{"formula": "Fr2AsOF5", "sg": "No. 107", "xc": "r2SCAN+D3(BJ)", "remark": "doubtful: it includes the strain energy of another functional's geometry", "formation energy [eV per atom]": -2.54}
{"formula": "Cs2NaScH6", "sg": "No. 225", "xc": "MS-PBEl", "formation energy [eV per atom]": -0.32}
{"formula": "Ti2GeSi3", "sg": "P4/nmm", "xc": "HSE06 hybrid DFT", "remark": "doubtful: it includes the strain energy of another functional's geometry", "formation energy [eV per atom]": -0.30}
{"formula": "Al5P2As3", "sg": "I-4m2", "xc": "vdW-DF2", "formation energy [eV per atom]": -0.74}
{"formula": "TaVN", "sg": "No. 164", "xc": "DFT (PBEsol)", "formation energy [eV per atom]": -0.95}
{"formula": "PdGe", "sg": "R-3m", "xc": "PET-OMAD-S (machine-learned potential)", "formation energy [eV per atom]": -0.32}
{"formula": "HfCu2Al", "sg": "No. 194", "xc": "HSE06 hybrid DFT", "remark": "doubtful: it includes the strain energy of another functional's geometry", "formation energy [eV per atom]": -0.32}
{"formula": "Na3TaSe4", "sg": "No. 121", "xc": "SCAN", "remark": "doubtful: it includes the strain energy of another functional's geometry", "formation energy [eV per atom]": -1.09}
{"formula": "CuHg2GaSe3S", "sg": "No. 8", "xc": "PET-OMat-S (machine-learned potential)", "formation energy [eV per atom]": -0.32}
{"formula": "SrAlAgSn2", "sg": "No. 119", "xc": "PET-OMat-S (machine-learned potential)", "formation energy [eV per atom]": -0.30}
{"formula": "SrCuGa2Sn", "sg": "No. 44", "xc": "HSE06 hybrid DFT", "remark": "doubtful: it includes the strain energy of another functional's geometry", "formation energy [eV per atom]": -0.39}
{"formula": "CsTcF6", "sg": "No. 225", "xc": "rSCAN", "formation energy [eV per atom]": -2.45}
{"formula": "SrCaTiPtO6", "sg": "No. 82", "xc": "HSE06 hybrid DFT", "formation energy [eV per atom]": -2.41}
{"formula": "SiC", "sg": "No. 44", "xc": "DFT-LDA", "remark": "doubtful: it includes the strain energy of another functional's geometry", "formation energy [eV per atom]": 0.41, "lab value": "SiC (β, cubic, F-43m): formation enthalpy -65.3 kJ/mol (298 K)"}
{"formula": "Na2SICl3Br2", "sg": "No. 42", "xc": "DFT (PBEsol)", "formation energy [eV per atom]": -0.81}
{"formula": "LaAgGa2Al", "sg": "No. 119", "xc": "DFT-LDA", "formation energy [eV per atom]": -0.56}